gas-phase dissociative electron attachment e⁻ + TiCl2(NEtMe) → TiCl(NEtMe) + Cl⁻; PBE0-D3(BJ)//ωB97X-D3(BJ) (remark: not checked against measurements); thermochemical threshold at 0 K 1.29 eV
gas-phase dissociative electron attachment e⁻ + ZnCl(OMe) → ZnCl⁻ + OCH3; B2GP-PLYP-D3(BJ)//ωB97X-D3(BJ) (remark: not checked against measurements); thermochemical threshold at 0 K 1.38 eV
process e⁻ + Nb(SH)₅ → Nb(SH)₄ + SH⁻ (dissociative attachment, gas phase); B2GP-PLYP-D3(BJ)//ωB97X-D3(BJ) (remark: not checked against measurements); thermochemical threshold at 0 K 0.03 eV
gas-phase HfCl₄⁺ production via e⁻ + HfCl₄(AsH₃) → HfCl₄⁺ + AsH₃ + 2e⁻; B2GP-PLYP-D3(BJ)//ωB97X-D3(BJ) (remark: not checked against measurements); thermochemical threshold at 0 K 11.85 eV
gas-phase ion-pair formation e⁻ + RhCp(NH3) → RhCp⁻ + NH3⁺ + e⁻; r2SCAN-D4//ωB97X-D3(BJ) (remark: not checked against measurements); thermochemical threshold at 0 K 10.33 eV
gas-phase ion-pair formation e⁻ + AlCl3(SMe2) → AlCl2(SMe2)⁺ + Cl⁻ + e⁻; ωB97M-V//ωB97X-D3(BJ) (remark: not checked against measurements); thermochemical threshold at 0 K 7.65 eV
the gas-phase dissociative electron attachment e⁻ + Ga(O)Me → GaMe + O⁻; ωB97M-V//ωB97X-D3(BJ) (remark: not checked against measurements); thermochemical threshold at 0 K 2.76 eV
gas-phase ion-pair formation e⁻ + CuCp(NH3) → CuCp⁻ + NH3⁺ + e⁻; PBE0-D3(BJ)//ωB97X-D3(BJ) (remark: not checked against measurements; a structure keeps a stray imaginary mode); thermochemical threshold at 0 K 10.61 eV
gas-phase dissociative ionization e⁻ + SbH2(OEt) → SbH(OEt) + H⁺ + 2 e⁻; CCSD(T)//ωB97X-D3(BJ) (remark: not checked against measurements); thermochemical threshold at 0 K 16.36 eV
gas-phase dissociative electron attachment e⁻ + BCl2(OEt) → BCl2 + OEt⁻; B2GP-PLYP-D3(BJ)//ωB97X-D3(BJ) (remark: not checked against measurements); thermochemical threshold at 0 K 4.20 eV
gas-phase electron-impact dissociative ionization e + RuFCl → RuF⁺ + Cl + 2e; B2GP-PLYP-D3(BJ)//ωB97X-D3(BJ) (remark: not checked against measurements); thermochemical threshold at 0 K 12.44 eV
electron-attachment-induced cleavage of vapor-phase WO₂Br into neutral WO₂ and the atomic bromine anion; CCSD(T)//ωB97X-D3(BJ) (remark: not checked against measurements; some of this molecule's thresholds have a large triples correction); thermochemical threshold at 0 K 0.86 eV
gas-phase reaction e + WOCl₄(C₂H₄) → WOCl₃(C₂H₄) + Cl⁺ + 2e; ωB97M-V//ωB97X-D3(BJ) (remark: not checked against measurements); thermochemical threshold at 0 K 15.53 eV
gas-phase dissociative electron attachment e⁻ + AsH(NMe2) → As(NMe2) + H⁻; PBE0-D3(BJ)//ωB97X-D3(BJ) (remark: not checked against measurements; a ground state's spin is unsure); thermochemical threshold at 0 K 2.27 eV
the gas-phase dissociative ionization e⁻ + RuHCl → RuH⁺ + Cl + 2 e⁻; B2GP-PLYP-D3(BJ)//ωB97X-D3(BJ) (remark: not checked against measurements; a ground state's spin is unsure); thermochemical threshold at 0 K 11.63 eV
gas-phase dissociative ionization e⁻ + GaMe(nPr) → GaMe⁺ + nPr + 2 e⁻; CCSD(T)//ωB97X-D3(BJ) (remark: not checked against measurements); thermochemical threshold at 0 K 9.11 eV